Simulation summary

Crystal, Space group, Case, Theory, Result
Mg8Rh2Au, "P-1, No. 2", "H_i^{0} defect, 33-atom cell", HSE12, density of states within about 0.4 eV of the Fermi level 0.256 states/eV per atom
ordered Al2Te1.5S1.5, "Cm, No. 8", -, r²SCAN, mean electron mass 0.48 m_e